CuGa5O8 (space group F-43m), interstitial Cd by r²SCAN => ΔM_tot of the cell on adding one Cd atom 0.00 μB